Simulation summary

r²SCAN+rVV10 gives the reaction Sb (adatom) + As (top layer) → Sb (top layer) + As (adatom) (incorporation of an adatom) on unpassivated clean GaAs(110) surface (1.35 nm² cell) (remark: not checked against measurements) an incorporation energy (negative if favourable) of 0.44 eV.

HSE06-D3(BJ)//r²SCAN+rVV10 gives the reaction Mg (adatom) + In (top layer) → Mg (top layer) + In (adatom) (incorporation of an adatom) on unpassivated clean InAs(110) surface (1.57 nm² cell) (remark: not checked against measurements; includes a rearrangement of the surface) an incorporation energy (negative if favourable) of -0.76 eV.